At the r²SCAN level, the L12 Cu3Al (221) surface (Pm-3m, No. 221) shows a surface energy of 1.69 J/m².
At the r2SCAN+rVV10 level, the Nb1 Sb1 Tc2 (331) surface (Fm-3m, No. 225) shows a surface energy of 2.63 J/m².
According to r²SCAN, the (10-12) surface of Ta3GaC2 (P-3m1) has a surface energy of 1.63 J/m².
At the r²SCAN level, the (110) surface of Ti2NbAl (I4/mmm) shows a surface energy of 2.18 J/m².
According to r²SCAN, the Cu2 Mg1 Si2 (112) surface (I4/mmm, No. 139) has a surface energy of 1.06 J/m².
At the r²SCAN level, the Mo3 V1 (101) surface (P4/mmm, No. 123) shows a surface energy of 3.34 J/m².
At the r²SCAN level, the (100) surface of Pd3B (Pnma) shows a surface energy of 1.89 J/m².
According to r²SCAN, the O4 Sr2 Ti1 (100) surface (P2_1/c, No. 14) (alternative slab cut) has a surface energy of 1.12 J/m².
According to r²SCAN, the (10-14) surface of TiNbC2 (R-3m) has a surface energy of 1.61 J/m².
At the r²SCAN level, the (114) surface of YAu2Ga2 (I4/mmm) shows a surface energy of 1.05 J/m².
According to r²SCAN, the (110) surface of Y2RhPd (Fm-3m) has a surface energy of 1.17 J/m².
According to r²SCAN, the Al1 La1 Mg1 (121) surface (Imma, No. 74) has a surface energy of 1.04 J/m².
According to r²SCAN, the (111) surface of AcIr2 (Fd-3m) (another cut) has a surface energy of 1.55 J/m².
At the r²SCAN level, the Ni1 Re1 Ti2 (111) surface (Fm-3m, No. 225) shows a surface energy of 2.55 J/m².
At the r2SCAN+D4 level, the F1 N1 Si1 (010) surface (Pca2_1, No. 29) shows a surface energy of 0.17 J/m².
According to r²SCAN, the B1 Os1 Pa1 Ru2 (100) surface (P4/mmm, No. 123) has a surface energy of 2.69 J/m².